Within LDA, Ga3InP3Sb (space group #160) is found to have a mean electron mass of 0.11 electron masses.
Within HSE06, the (100) facet of In3ScTe4 (space group #121) (12.4 Å thick layer) is found to have an ionization potential of 5.2 eV.
When GaSe (phase not stated) is measured, the ionisation energy is 5.4 eV. An ultrathin sheet of delta-GaSe (space group #186) (1 layer thick) was studied in PBE+D3, where its ionization potential equals 5.8 eV.
An ultrathin sheet of β-GaS (space group #194) (1 layer thick) was studied in PBE+D4, where its cleavage energy equals 0.4 J/m².